r²SCAN predicts that the (211) facet of RhIrTeO6 (P4_2nm) has a surface energy of 1.10 J/m².
r²SCAN predicts that the (112) facet of Ag2BiZn2GaTe2O12 (I4_1/acd) has a surface energy of 1.09 J/m².
r²SCAN predicts that the (0001) surface of NbSe (R-3m) (remark: perhaps lowered by a distortion) has a surface energy of 0.87 J/m².
r²SCAN predicts that the (001) facet of strontium platinum phosphide (SrPt4P6) (C2/c) (remark: may be polar) has a surface energy of 1.42 J/m².
r²SCAN gives the (191) facet of Pd-Cu-In compound Pd5Cu2In2 (Cmcm) a surface energy of 1.30 J/m².
r²SCAN gives the (110) facet of magnesium scandium chromium sulfide (MgScCrS4) (Imma) a surface energy of 0.62 J/m².
r²SCAN predicts that the (01-18) facet of Mg-Rh-Al compound Mg3Rh4Al (R-3m) has a surface energy of 1.84 J/m².
r²SCAN predicts that the (111) facet of calcium mercury germanide (Ca2HgGe) (Fm-3m) has a surface energy of 0.66 J/m².